DFT results

1. wurtzite MgTe (P63mc), (10-10) surface, 8.0 Å film: LDA ionisation energy 6.18 eV
2. GeSSe (P3m1), sheet, 2 layers: SCAN (remark: doubtful) ionisation energy 5.68 eV
3. SiO2(010) slab (Pna2_1, orthorhombic), t_film = 14.3 Å: PBE ionisation energy 8.05 eV; vs observed: SiO2 (amorphous): ionisation energy = 9.4 eV
4. Ge3Si3P4As2, two-dimensional crystal: r2SCAN (remark: doubtful) ionisation energy 5.75 eV
5. AlGaP2(11-20) slab (P3m1, trigonal), t_film = 9.6 Å: r2SCAN ionisation energy 5.86 eV
6. ZnGeN2(11-20) slab (R3m, rhombohedral), t_film = 4.8 Å: PBEsol ionisation energy 5.68 eV
7. Ga2AlN3(100) slab (Imm2, orthorhombic), t_film = 4.7 Å: PBE ionisation energy 5.35 eV
8. Al2Ga2SiO8(001) slab (C2/m, monoclinic), t_film = 7.5 Å: PBEsol ionisation energy 6.63 eV